Simulation summary

crystal & theory & remark & result \\
\hline
tetragonal MoO$_{2}$ (100) grown on tetragonal CuAlS$_{2}$ (103) & r²SCAN+rVV10 & - & shortest distance across the interface 1.82 Å; interfacial dipole 0.0719 eV \\
hexagonal Ti (0001)/4H SiC (10$\bar{1}$0) & r²SCAN+rVV10 with HSE06 band edges & this method failed a lab check: a barrier's change between two metals on one substrate & φ$_{Bn}$ 1.28 eV; φ$_{Bp}$ 1.86 eV \\